Computed values

| formula | space group | case | method | result | measured |
|---|---|---|---|---|---|
| monoclinic Cu3SbS3 | - | - | DFT-HSE06 | theoretical E_g 1.8 eV | Cu3SbS3 (I-43m): band gap 1.0 eV (approximate) |
| Zr6MnBi2 | P-62m, #189 | - | DFT-r2SCAN | G 51 GPa; Young's modulus 132 GPa | - |
| Lu2Sc4WN8 | C2/m, #12 | - | DFT (LDA) | volume per atom 12 Å^3/atom | - |
| γ-ZrNiH3 | - | (0 1 0) surface | DFT-r2SCAN | r2SCAN molecular adsorption energy of H2 -0.28 eV | - |